Mo5Nb3 (P4/mmm) / GGA-PBEsol / C33: 424.8 GPa / C44: 83.61 GPa / Poisson's ratio (Voigt–Reuss–Hill average): 0.316 / polycrystalline P-wave velocity: 6.241 km s⁻¹ / shear sound speed (polycrystalline): 3.239 km s⁻¹ / Debye temperature from elastic constants: 427.7 K
W4AlGe (I422) / HSE / C33: 415.2 GPa / C44: 133.5 GPa / Poisson's ratio (Voigt–Reuss–Hill average): 0.313 / polycrystalline P-wave velocity: 5.280 km s⁻¹ / shear sound speed (polycrystalline): 2.756 km s⁻¹ / Debye temperature from elastic constants: 371.6 K
BGa3N2P2 (P-4m2) / HSE / C33: 242.7 GPa / C44: 129.0 GPa / Poisson's ratio (Voigt–Reuss–Hill average): 0.229 / empirically estimated Vickers hardness: 15.21 GPa / polycrystalline P-wave velocity: 7.728 km s⁻¹ / shear sound speed (polycrystalline): 4.581 km s⁻¹
strontium chromate (I4_1/amd) / GGA-PBEsol / C33: 177.5 GPa / C44: 24.42 GPa / Poisson's ratio (Voigt–Reuss–Hill average): 0.355 / polycrystalline P-wave velocity: 5.060 km s⁻¹ / shear sound speed (polycrystalline): 2.396 km s⁻¹ / Debye temperature from elastic constants: 323.4 K
HfPdSi2Zn (I-4m2) / GGA-PBEsol / C33: 237.0 GPa / C44: 50.84 GPa / directionally averaged bare plasma frequency: 3.221 eV / basal-plane Drude plasma energy ħω_p: 3.393 eV / c-axis unscreened plasma energy: 2.845 eV / directionally averaged resistivity–mean free path product: 24.57 10⁻¹⁶ Ω m²
InB2P2Sb (P3m1) / GGA-PBEsol / C33: 230.1 GPa / C44: 47.19 GPa / Poisson's ratio (Voigt–Reuss–Hill average): 0.281 / empirically estimated Vickers hardness: 6.994 GPa / polycrystalline P-wave velocity: 5.551 km s⁻¹ / shear sound speed (polycrystalline): 3.062 km s⁻¹
Cu2MgSrZn2 (P-3m1) / GGA-PBEsol / C33: 83.67 GPa / C44: 20.68 GPa / Poisson's ratio (Voigt–Reuss–Hill average): 0.275 / polycrystalline P-wave velocity: 4.276 km s⁻¹ / shear sound speed (polycrystalline): 2.381 km s⁻¹ / Debye temperature from elastic constants: 296.4 K
Cd3GeI8 (R-3m) / rVV10 / C33: 27.27 GPa / C44: 6.55 GPa / maximum zone-centre phonon frequency ω_max of the modelled cell: 142.9 cm^-1 / GeI2–CdI2 mixing energy (R-3m endmembers as reference): 2.933 meV/atom / Poisson's ratio (Voigt–Reuss–Hill average): 0.303
Co6TaW (P4/mmm) / GGA-PBEsol / C33: 450.8 GPa / C44: 201.0 GPa / Poisson's ratio (Voigt–Reuss–Hill average): 0.262 / polycrystalline P-wave velocity: 6.234 km s⁻¹ / shear sound speed (polycrystalline): 3.542 km s⁻¹ / Debye temperature from elastic constants: 521.4 K
AsCsGe (P3m1) / GGA-PBEsol / C33: 49.07 GPa / C44: 23.72 GPa / Poisson's ratio (Voigt–Reuss–Hill average): 0.263 / polycrystalline P-wave velocity: 3.336 km s⁻¹ / shear sound speed (polycrystalline): 1.891 km s⁻¹ / Debye temperature from elastic constants: 201.3 K
MgPt3Ti2 (P4/mmm) / GGA-PBEsol / C33: 265.4 GPa / C44: 104.9 GPa / Poisson's ratio (Voigt–Reuss–Hill average): 0.300 / polycrystalline P-wave velocity: 4.729 km s⁻¹ / shear sound speed (polycrystalline): 2.528 km s⁻¹ / Debye temperature from elastic constants: 339.9 K
Ni2TeY2 (P-6m2) / HSE / C33: 127.5 GPa / C44: 12.94 GPa / Poisson's ratio (Voigt–Reuss–Hill average): 0.388 / polycrystalline P-wave velocity: 4.069 km s⁻¹ / shear sound speed (polycrystalline): 1.740 km s⁻¹ / Debye temperature from elastic constants: 208.2 K
LaRhF6 (R-3) / GGA-PBEsol / C33: 38.98 GPa / C44: 22.87 GPa / polycrystalline P-wave velocity: 2.228 km s⁻¹ / Debye temperature from elastic constants: 202.6 K
AgAu2In3 (R3m) / GGA-PBEsol / C33: 107.9 GPa / C44: 12.20 GPa / directionally averaged bare plasma frequency: 7.019 eV / basal-plane Drude plasma energy ħω_p: 7.253 eV / c-axis unscreened plasma energy: 6.528 eV / directionally averaged resistivity–mean free path product: 11.81 10⁻¹⁶ Ω m²
Ni3Si2Zn (P6/mmm) / GGA-PBEsol / C33: 351.1 GPa / C44: 88.20 GPa / directionally averaged bare plasma frequency: 5.288 eV / basal-plane Drude plasma energy ħω_p: 3.270 eV / c-axis unscreened plasma energy: 7.905 eV / directionally averaged resistivity–mean free path product: 11.37 10⁻¹⁶ Ω m²
TiZr2Si2 (P4/mbm) / GGA-PBEsol / C33: 217.8 GPa / C44: 128.0 GPa / Poisson's ratio (Voigt–Reuss–Hill average): 0.225 / polycrystalline P-wave velocity: 7.102 km s⁻¹ / shear sound speed (polycrystalline): 4.228 km s⁻¹ / Debye temperature from elastic constants: 539.4 K
Ba2Sc2P2O (I4/mmm) / r²SCAN / C33: 32.25 GPa / C44: 6.29 GPa / Poisson's ratio (Voigt–Reuss–Hill average): 0.260
Ag2GeMgS4 (I-4) / GGA-PBEsol / C33: 78.78 GPa / C44: 21.97 GPa / Poisson's ratio (Voigt–Reuss–Hill average): 0.377 / polycrystalline P-wave velocity: 4.564 km s⁻¹ / shear sound speed (polycrystalline): 2.029 km s⁻¹ / Debye temperature from elastic constants: 244.2 K
scheelite-type barium tungstate (I4_1/a), starting from the I41/a structure / GGA-PBEsol / C33: 83.16 GPa / C44: 26.74 GPa / Poisson's ratio (Voigt–Reuss–Hill average): 0.325 / polycrystalline P-wave velocity: 3.863 km s⁻¹ / shear sound speed (polycrystalline): 1.969 km s⁻¹ / Debye temperature from elastic constants: 258.2 K
Mn2PdZr3 (P4/mmm) / GGA-PBEsol / C33: 259.3 GPa / C44: 25.13 GPa / Poisson's ratio (Voigt–Reuss–Hill average): 0.370 / polycrystalline P-wave velocity: 5.202 km s⁻¹ / shear sound speed (polycrystalline): 2.360 km s⁻¹ / Debye temperature from elastic constants: 312.1 K
Nb3VC2N2 (R-3m) / GGA-PBEsol / C33: 510.4 GPa / C44: 226.4 GPa / Poisson's ratio (Voigt–Reuss–Hill average): 0.259 / polycrystalline P-wave velocity: 8.601 km s⁻¹ / shear sound speed (polycrystalline): 4.906 km s⁻¹ / Debye temperature from elastic constants: 746.9 K
Ag4Sc3Y (P4/mmm) / GGA-PBEsol / C33: 112.2 GPa / C44: 41.33 GPa / Poisson's ratio (Voigt–Reuss–Hill average): 0.345 / polycrystalline P-wave velocity: 4.347 km s⁻¹ / shear sound speed (polycrystalline): 2.114 km s⁻¹ / Debye temperature from elastic constants: 259.3 K
Al2PtSrZn (I4mm) / GGA-PBEsol / C33: 116.8 GPa / C44: 42.77 GPa / directionally averaged bare plasma frequency: 5.438 eV / basal-plane Drude plasma energy ħω_p: 5.861 eV / c-axis unscreened plasma energy: 4.475 eV / directionally averaged resistivity–mean free path product: 11.35 10⁻¹⁶ Ω m²
Al3In2IrSc3 (P-62m) / GGA-PBEsol / C33: 168.8 GPa / C44: 77.09 GPa / Poisson's ratio (Voigt–Reuss–Hill average): 0.243 / polycrystalline P-wave velocity: 5.287 km s⁻¹ / shear sound speed (polycrystalline): 3.079 km s⁻¹ / Debye temperature from elastic constants: 380.5 K